## otherwise hydrogen-terminated Ge(001) 2x1 surface, reaction Br* + H* → HBr(g) (recombinative desorption) at facing atoms of two dimer rows (Ge-Br and Sn-H), 2.56 nm² surface cell
rev-vdW-DF2//r²SCAN+rVV10 results
remark: not checked against measurements; a state with two lone dangling bonds may have a lower, spin-polarized form
ΔE$_{rxn}$ (separated products): 2.05 eV

## TaN (P-6m2), free-standing 1.34 nm diameter [0001] nanowire, 38 atoms per repeat, as Ta19N19, 300 K, current along the wire
r2SCAN meta-GGA results
remark: not checked against measurements; a lower magnetic state may have been missed; magnetic here, unlike the bulk, perhaps spuriously
conductance in the ballistic limit: 5.01 G₀
ballistic conductance per unit area: 0.274 ×10¹⁵ S/m²
(G$_{bal}$/A)/(G$_{bal}$/A)_bulk: 11.6
conductivity relative to bulk at the same constant relaxation time: 11.5
majority-spin fraction of the ballistic conductance: 52 %

## clean NiO(100) slab, reaction Ni(tfac)2* + 2 H* (on O) → Ni vacancy holding 2 H + Ni(tfac)2(g) (tfac = trifluoroacetylacetonate) at a top Ni atom (originally bonded to 5 O), 1.38 nm² surface cell
rev-vdW-DF2//r²SCAN+rVV10 results
remark: not checked against measurements; another spin state is close in energy; crowded by its periodic images
desorption energy of the volatile etch product: 1.75 eV

## europium-doped ZrO$_2$, monoclinic P21/c polymorph, 6.25% cation-site substitution, 1.56% of O sites vacant as compensation, fully relaxed Zr$_{30}$Eu$_2$O$_{63}$ supercell, one special quasi-random structure
r2SCAN meta-GGA results
remark: not checked against measurements
mean optical dielectric constant: 4.77

## the reaction CH4* → CH3* + H* on Al/Cu-terminated θ-CuAl2(101)
harmonic transition-state theory on r²SCAN+rVV10//rev-vdW-DF2 results
remark: the same calculation in rev-vdW-DF2 missed its lab check on barriers
log10 of the rate constant of the forward reaction in s⁻¹ at 200 °C: -4.1
log10 of the rate constant of the forward reaction in s⁻¹ at 300 °C: -1.6
log10 of the rate constant of the forward reaction in s⁻¹ at 400 °C: 0.2
log10 of the reverse rate coefficient in s⁻¹ per surface site at 300 °C, for unit coverages of the reacting species: -1.1
reactive sticking coefficient at 300 °C (log10): -12.9

## MIM structure with a monoclinic HfO$_2$(010) dielectric, TiN(001) electrodes and 7.5 × 10¹⁴ cm⁻² of excess O, Ti atom (bonded to 5 N at 2.08 to 2.17 Å and 1 O at 2.09 Å; bonded to the added O; 4.4 Å into the electrode from the electrode's other outer plane) at interstitial O (2.4 Å into the electrode from the electrode's outer plane) in a stack
r2SCAN meta-GGA results
remark: one small model of the interface; includes a wider rearrangement of the stack
Ti Bader charge (ground state): 1.87 e

## reaction Al(C2H5)2(Cp)* → Al(C2H5)(Cp)* + C2H5* on Al-terminated Ni2Al3(10-11)
harmonic transition-state theory on RPBE//rev-vdW-DF2 results
remark: no saddle was found on the path
reactive sticking coefficient at 300 °C (log10): -4.9

## alpha-alumina (R$\bar{3}$c, #167), Hf incorporated on the Al sublattice paired with La incorporated on the Al sublattice, charge +2, spin 1/2, about C1 symmetry, nucleus: O with 4 Al at 1.88 to 2.23 Å and 1 O at 2.08 Å, with the most spin
HSE06 hybrid DFT results
Fermi contact hyperfine coupling a$_{iso}$ of ¹⁷O: -59.3 MHz
axial component of the ¹⁷O hyperfine tensor, (A∥ − A$_{iso}$)/2: -86.3 MHz
nuclear quadrupole coupling constant of ¹⁷O: -8.51 MHz
asymmetry parameter of the electric-field-gradient (EFG) tensor: 0.37
net spin within the atom's Voronoi cell: 0.523 electrons
N$_s$↑ − N$_s$↓ in the atom's PAW sphere: 0.011 electrons